First-principles data

crystal & system & functional & remark & result \\
\hline
alpha-Al$_{2}$O$_{3}$ & vacancy on the Al sublattice (V$_{\mathrm{Al}}$), total magnetic moment 3 μB for q = 0 and 2 μB for q = -1 & DD-r2SCAN & the spin is unsure; such values missed their lab check & vertical luminescence energy for conduction-band electron capture, initial defect charge 0 6.04 eV; vertical photoionisation energy for electron release from charge state -1 9.13 eV; E$_{em}$^vert (h⁺ capture, initial q = -1) 1.02 eV; E$_{opt}$ (vertical), hole photoionization to the valence band from charge 0 4.11 eV \\
gas-phase dissociative ionization e⁻ + AlMe(NEtMe) → AlMe⁺ + NEtMe + 2 e⁻ & - & CCSD(T)//ωB97X-D3(BJ) & not checked against measurements & thermodynamic energy threshold E$_{thr}$ at 0 K 10.22 eV \\
ZrO$_{2}$ (polar orthorhombic Pca2₁) doped with Sr on 3.12% of the cation sublattice and charge-balanced by vacancies on 1.56% of O sites & (111) epitaxial film, +2% biaxial strain, alloy modeled by one Zr$_{31}$SrO$_{63}$ SQS & r2SCAN+rVV10 & - & Born effective charge Z* of Sr (average) 2.63 e; Born effective charge Z* of Zr (average) 5.34 e; Born effective charge Z* of O (average) -2.67 e \\
an N vacancy near the interface of SiO2 on Si3N4 & 1.1 Å into the amorphous SiO2 from interface 1 & HISS & one site in one model; shallow levels aren't counted; the defect moves or rebonds away from this site; probably a metastable form & preferred charge state for a Fermi level at the valence band top of amorphous Si$_{3}$N$_{4}$ 1 e; stable charge q with the Fermi energy at the amorphous Si$_{3}$N$_{4}$ conduction-band edge -1 e \\
reaction HF + Zn(OH)(OIn(OH)$_{2}$(H$_{2}$O))(H$_{2}$O)$_{2}$ → In(OH)$_{3}$(H$_{2}$O) + ZnF(OH)(H$_{2}$O)$_{2}$ in water & solutes in molecular (undissociated) form, 1 M in pure water, implicit solvation only & ωB97M-V/C-PCM//B3LYP-D4 & checked against only a few measurements & free energy of reaction ΔG$_{r}$ (T = 25 °C) 24.1 kJ mol⁻¹ \\
Al_Si substitutional defect at the coincidence-site interface of tetragonal-phase WSi$_{2}$(110) and Ti-terminated TiN(111) & 1 solute per 0.71 nm², 4:9 surface unit cell match, twist angle 0.2°, TiN strain 1.2% and 0.4% & r2SCAN & this method missed its lab check; an idealized interface, with no sites tried inside the TiN; the conductor would break within itself first & solute-induced change in the work of separation per solute atom in the Rice-Wang model, solute on the WSi$_{2}$ side after fracture (negative = embrittling) -0.22 eV; solute effect on work of separation, ΔW$_{sep}$ per unit area, solute on the WSi$_{2}$ cleavage surface -0.05 J m-2 \\
In–O bond cleavage in InF$_{2}$(H$_{2}$O)-OIn(OH)$_{2}$(H$_{2}$O) (a cluster model of In$_{2}$O$_{3}$) by HF$_{2}$⁻ in aqueous solution & plus 3 explicit H2O, etchant conc. 1 M, route beginning with attachment of the incoming group to the metal & ωB97M-V/SMD//B3LYP-D4 & this method missed its lab check; the metal has fewer neighbors than in many solids, so may react far more easily than its film; the metal may hold too few waters; ωB97M-V's barriers on metals are below measured ones; forms with a further bridge, which can be much lower, were left out & Δ‡G at 25 °C (greatest increase from the reactants or any preceding local minimum) 50.5 kJ mol⁻¹; log10 of the per-bond transition state theory rate in s⁻¹ at 25 °C in 1 M etchant 4.0 \\
an isolated pair of neutral As and Pd atoms & lowest electronic state found, spin-unrestricted & scalar-relativistic CCSD(T) & unlike r2SCAN's & N$_{α}$ − N$_{β}$ at R = 1.5 Å 1; N$_{α}$ − N$_{β}$ at R = 2 Å 1 \\